r²SCAN gives Mn5Co3 [Im-3m] an enthalpy of formation of -0.14 eV per atom.
r²SCAN predicts that HgAg2Se2 [C2/m] has an enthalpy of formation of -0.18 eV per atom.
r²SCAN+rVV10 predicts that Sn5Te6 [C2/m] has an enthalpy of formation of -0.25 eV per atom.
r²SCAN predicts that Ni4Co4Fe [I4/mmm] has an enthalpy of formation of -0.02 eV per atom.
r²SCAN predicts that WAl2 [P6422] has an enthalpy of formation of -0.02 eV per atom.
r²SCAN predicts that Be2Dy2GeO7 [P-421m] has an enthalpy of formation of -3.14 eV per atom.
r²SCANh gives Al8Ag7LiO16 [P1] an enthalpy of formation of -2.22 eV per atom.
r²SCAN+rVV10 predicts that Ti2RhPb27O33 [P1] has an enthalpy of formation of -1.41 eV per atom.